{"formula": "conversion of adsorbed CH3NC(CH3)NCHO and adsorbed oxygen into adsorbed CH3NC(CH3)NCO and adsorbed OH on Cu(111)", "xc": "optB88-vdW//rev-vdW-DF2", "remark": "the same calculation in rev-vdW-DF2 missed its lab check", "activation barrier with respect to the separately adsorbed reactants [eV]": 1.39}
{"formula": "diffusion of the Sc self-interstitial along the coincidence interface of Al3Sc(111) with Si-terminated 3C-SiC(111)", "case": "4:13 coincidence cell, rotation angle 13.9°, SiC strained by 4.1% and 4.1%", "xc": "RPBE", "remark": "the same calculation in r2SCAN missed its lab check; an idealized interface; the defect's lowest form includes an antisite, and might come apart; a path might leave an antisite behind; may depend on the cell's width", "migration barrier E_m, [10-1] direction [eV]": 1.76, "migration barrier E_m, [-12-1] direction [eV]": 1.76, "migration barrier along the easiest direction, referenced to bulk [eV]": 0.98, "migration barrier in the easiest direction minus the bulk's, plus the segregation energy [eV]": -1.18}
{"formula": "Ta-substituted SnO2 (P42/mnm, 2.08% of the Sn sublattice, dopant concentration 5.7×10²⁰ cm⁻³)", "case": "without spin-orbit coupling, periodic arrangement of neutral dopant atoms, undoped bulk r2SCAN cell dimensions", "xc": "TASK on r²SCAN geometries", "remark": "not checked against measurements", "VBM shift upon doping, with host-core alignment [eV]": -0.021, "unfolded spectral weight of the valence band maximum [%]": 98, "proportion of the VBM wavefunction residing on Ta [%]": 0.0, "host-core-aligned shift of the conduction band minimum (CBM) with doping [eV]": 0.026, "conduction-band-edge spectral weight after doping [%]": 99, "atom-projected weight of Ta at the conduction band edge E_C [%]": 0.6}
{"formula": "asymmetric 72° GB in hcp Ru with (13 -9 -4 1) of one grain parallel to (-12 5 7 9) of the other", "xc": "PBEsol + Landauer transport", "remark": "the same calculation in r2SCAN missed its lab check", "resistance-area product [fΩ m²]": 0.783, "electron reflection coefficient R (mean), (13 -9 -4 1) side incidence [%]": 52.1, "electron reflection coefficient R (mean), (-12 5 7 9) side incidence [%]": 57.1, "conductance per area from the Landauer formula [×10¹⁵ S/m²]": 0.6973}
{"formula": "decomposition step of surface-bound cyclic CCHCH(O)CHCHCH to cyclic CCH(O)CHCCHCH plus adsorbed H on W(110)", "xc": "rev-vdW-DF2", "remark": "not checked against measurements", "energy change of the surface reaction, each species adsorbed on its own [eV]": 0.19}
{"formula": "bare RuAl(110)", "case": "surface Ru atom (bonded to 6 Al and 4 Ru, and to N of the adsorbate; 0.1 Å above the adsorbate-free surface's top heavy atom) beside reacted NO (split into N (on Al and Ru) and O (on Al and Ru)), coverage 1.00 per nm²", "xc": "r²SCAN on r²SCAN+rVV10 geometries", "remark": "other products may be lower", "Bader charge on Ru in the ground state [e]": -1.02, "QTAIM charge of Ru in the presence of the core hole, including the hole's charge [e]": -1.02}
{"formula": "amorphous In-Ga-Zn oxide (In:Ga:Zn = 1:1:4)", "case": "Zn atom (neighbours O at 1.90, 1.94 and 2.07 Å; nearest metal Zn at 2.76 Å; 1.7 Å from the defect) at an O vacancy (charge +1; the missing O was bonded to 1 In and 3 Zn; nearest metals Zn at 1.7 Å, Zn at 1.7 Å, Zn at 1.9 Å, In at 2.4 Å and Ga at 3.6 Å)", "xc": "r²SCAN", "remark": "a learned potential made the glass; this form is never the stable one in HSE06", "local s spin magnetization inside the PAW sphere [electrons]": 0.013, "p component of the local spin magnetization in the PAW sphere [electrons]": 0.027, "on-site d spin population (PAW sphere) [electrons]": 0.023}
{"formula": "amorphous Ga-Zn oxide (Ga:Zn = 1:5)", "case": "O atom (bonded to 1 Ga and 3 Zn; 3.60 Å from the defect) at interstitial H (charge -1; as a hydroxyl; nearest metals Zn at 2.5 Å, Zn at 2.5 Å, Zn at 2.6 Å, Zn at 2.6 Å and Zn at 3.1 Å)", "xc": "LAK on r²SCAN geometries", "remark": "such values missed their lab check; a learned potential made the glass; metals trap two of the electrons, and in HSE06 such forms are almost never as stable as charge +1; includes a lasting rearrangement of the glass", "nuclear quadrupole coupling constant C_Q of ¹⁷O [MHz]": -2.58}